We ran DFT-r2SCAN on a neutral Cd interstitial in Cd8SSeTe6 (R3m) (48-atom cell, from the pure elements) and found that its formation energy is 1.76 eV. We ran PET-OMAD-S (machine-learned potential) on a neutral H interstitial in MgHgSe2 (P21/m) (32-atom cell, from the pure elements) and found that its formation energy is 0.72 eV. When a neutral Cu interstitial in Ca2Pt7CuP3 (I-4m2) (26-atom cell, from the pure elements) is calculated with r²SCAN+SOC (remark: doubtful: it includes the strain energy of another functional's geometry), the formation energy is 0.62 eV. We ran DFT-PBEsol on a neutral missing oxygen atom (v_O) in BaBiO6Os (P312, no. 149) (27-atom supercell, elemental reference states) and found that its formation energy is 2.16 eV. We ran r²SCAN+SOC on a neutral Y-on-In antisite in YAuIn (P31m) (27-atom cell, from the pure elements) (remark: doubtful: it includes the strain energy of another functional's geometry) and found that its formation energy is 0.51 eV. We ran PET-OMat-S+D3(BJ) (machine-learned potential) on a neutral sulfur-on-tellurium antisite (S_Te) (site 1 of 2) in STe (P212121, no. 19) (32-atom simulation cell, S-rich chemical potentials) and found that its formation energy is 0.04 eV. When a neutral missing barium atom (v_Ba) in BaPd2SbSn (P4/nmm, no. 129) (30-atom supercell, elemental reference states) is calculated with DFT-HSE06 (remark: doubtful: it includes the strain energy of another functional's geometry), the formation energy is 4.03 eV. When a neutral Bi vacancy (site 1 of 2) in Ca8AuBi5 (I-4) (28-atom cell, from the pure elements) is calculated with optB86b-vdW (remark: doubtful: it includes the strain energy of another functional's geometry), the formation energy is 2.81 eV. We ran DFT-HSE06 on a neutral missing platinum atom (v_Pt) (site 3 of 3) in Al3NiPt4Y2 (P-4m2, no. 115) (30-atom supercell, elemental reference states) (remark: doubtful: it includes the strain energy of another functional's geometry) and found that its formation energy is 2.52 eV. When a neutral missing oxygen atom (v_O) (5-fold site) in O5Sc4 (I4/m, no. 87) (36-atom simulation cell, Sc-rich chemical potentials) is calculated with r²SCAN+D3(BJ)-ATM (remark: doubtful: it includes the strain energy of another functional's geometry), the formation energy is 0.69 eV. When a neutral oxygen interstitial (O_i) in AlCuMg3PdY3 (P3, no. 143) (27-atom supercell, elemental reference states) is calculated with SevenNet-0 (machine-learned potential), the formation energy is -4.11 eV. We ran DFT-r2SCAN on a neutral nitrogen interstitial (N_i) in Ag3Pt2Sc3 (P31m, no. 157) (24-atom supercell, elemental reference states) and found that its formation energy is -0.41 eV.